formula	space group	functional	magnetic moment per atom [μB per atom]
Ag(O₂)₂F	C2/m	r2SCAN+rVV10	0.00
Y₃Co₂Ge₃	Cmcm	DFT-r2SCAN	0.00